DFT results

transition-state theory on rev-vdW-DF2//r2SCAN+rVV10 gives tris(cyclopentadienyl)lanthanum adsorbed on a full inhibitor layer of butanethiol (bound by BuSH + OH* → C4H9S* + H2O; 3.3 per nm²), less one molecule per cell, on amorphous HfO2 with 6.7 OH per nm² (1.19 nm² cell) (remark: not checked against measurements; one patch of a glass that a learned potential made; with estimated vibrations) an activation energy for molecular desorption from the Arrhenius equation at 250 °C of 1.29 eV, a log10[k_des,mol (s⁻¹)] at 150 °C of 3.8, a log10[k_des,mol (s⁻¹)] at 250 °C of 6.8 and a log10[k_des,mol (s⁻¹)] at 350 °C of 8.8.
transition-state theory on rev-vdW-DF2//r2SCAN+rVV10 predicts that the reaction Y(MeCp)3 → C18H20Y* + H* (by C-H scission, on the surface's metal atoms; Y(MeCp)3 = tris(methylcyclopentadienyl)yttrium) at a full inhibitor layer of aniline (bound by aniline → C6H6N* + ½ H2; 4.5 per nm²), less one molecule per cell, on bare TiN(100) (1.78 nm² cell, gas at 10 Pa) (remark: not checked against measurements; a higher saddle may lie on the way; assumes that the H is carried off; no saddle was found; other bonds change too; the products lie above the transition state; with estimated vibrations) has a log₁₀ of the net reaction rate per surface site (s⁻¹) at 150 °C, side reactions ignored of -13.7, a log₁₀ of the net reaction rate per surface site (s⁻¹) at 250 °C, side reactions ignored of -11.3 and a log₁₀ of the net reaction rate per surface site (s⁻¹) at 350 °C, side reactions ignored of -9.6.
transition-state theory on rev-vdW-DF2//r2SCAN+rVV10 gives the reaction [C3H5O]* + Ru(tmm)(CO)3 → [C3H5O]Ru(tmm)(CO)2* + CO (Ru(tmm)(CO)3 = tricarbonyl(trimethylenemethane)ruthenium) at a full inhibitor layer of acetone (bound by acetone → C3H5O* + ½ H2; 4.4 per nm²), less one molecule per cell, on clean Ru(0001) surface (10 Pa gas pressure, 1.57 nm² cell) (remark: not checked against measurements; a lower path may exist; from a constrained structure, not a true saddle; the top may be a constrained point on the way into the layer; with estimated vibrations) a log10 of the forward rate constant from the adsorbed state (s⁻¹) at 250 °C of 8.1.
transition-state theory on rev-vdW-DF2//r2SCAN+rVV10 gives the reaction Ru(tmm)(CO)3 → Ru(tmm)(CO)2* + CO (Ru(tmm)(CO)3 = tricarbonyl(trimethylenemethane)ruthenium) at a full inhibitor layer of (3-aminopropyl)triethoxysilane (bound by APTES + H* → SiC7H18NO2* + C2H6O; 0.7 per nm²) on amorphous SiO₂ with a methylated surface, used as a model of SiOCH, having 2.8 Si-CH₃ and 1.4 OH per square nanometer (10 Pa gas pressure, 1.45 nm² cell) (remark: not checked against measurements; one patch of a glass that a learned potential made; the slab may have a lower form; with estimated vibrations) a log10 of the forward rate constant from the adsorbed state (s⁻¹) at 250 °C of -5.5.